Sr2CuInO3Te (P4/nmm, #129) by r2SCAN+D3(BJ) => calculated min. direct gap 0.512 eV